near-interface Si dangling bond with three C back-bonds at nitrided SiO2 on polar-face 4H-SiC, 0.7 Å into the 4H-SiC from interface 1, the Si face, (0001), of 4H-SiC against nitrided SiO2, total charge 0, reaction: Si-H + NH3 → Si-NH2 + H2 by r2SCAN + harmonic transition-state theory (remark: one path at one site in one model; an end point may not be fully relaxed; only H's modes are counted; no tunnelling; not checked against measurements) => kinetic isotope effect on the forward rate, hydrogen over deuterium (at 125 °C) 4.5, kinetic isotope effect on the forward rate, hydrogen over deuterium (at 400 °C) 2.6, kinetic isotope effect on the reverse rate, hydrogen over deuterium (at 125 °C) 2.4, kinetic isotope effect on the reverse rate, hydrogen over deuterium (at 400 °C) 2.0
Si dangling bond back-bonded to three Si atoms near the HfSiO4/Si(001) interface, 0.5 Å into the Si from interface 2, the lower (001) face of Si against HfSiO4, total charge 0, reaction: Si-H + H2O → Si-OH + H2 by r2SCAN + harmonic transition-state theory (remark: one path at one site in one model; only H's modes are counted; no tunnelling; not checked against measurements) => kinetic isotope effect on the forward rate, hydrogen over deuterium (at 125 °C) 4.9, kinetic isotope effect on the forward rate, hydrogen over deuterium (at 400 °C) 2.7, kinetic isotope effect on the reverse rate, hydrogen over deuterium (at 125 °C) 2.3, kinetic isotope effect on the reverse rate, hydrogen over deuterium (at 400 °C) 2.1
V_O defect in the interface region of a-Y2O3 on a-SiO2, 1.3 Å into the amorphous Y2O3 from interface 1, total charge 0, reaction: among the atoms of the O vacancy + H2, a step that breaks Y-O, Y-H, Y-O and Y-H and forms Y-H, Y-O, Y-H and Y-H by r2SCAN + harmonic transition-state theory (remark: one path at one site in one model; a more direct path may be much lower; an end point may not be fully relaxed; more than one step, with one saddle converged; only H's modes are counted, with one too many at the saddle; no tunnelling; not checked against measurements) => kinetic isotope effect on the forward rate, hydrogen over deuterium (at 125 °C) 1.0, kinetic isotope effect on the forward rate, hydrogen over deuterium (at 400 °C) 1.0
an O vacancy near the interface of HfO2 on Si(001), 1.0 Å into the amorphous HfO2 from interface 2, the lower (001) face of Si against HfO2, total charge +1, reaction: H in the O vacancy → the vacancy + H on a nearby anion by r2SCAN + harmonic transition-state theory (remark: one path at one site in one model; only H's modes are counted; no tunnelling; not checked against measurements) => kinetic isotope effect on the forward rate, hydrogen over deuterium (at 125 °C) 1.9, kinetic isotope effect on the forward rate, hydrogen over deuterium (at 400 °C) 1.6, kinetic isotope effect on the reverse rate, hydrogen over deuterium (at 125 °C) 4.4, kinetic isotope effect on the reverse rate, hydrogen over deuterium (at 400 °C) 2.6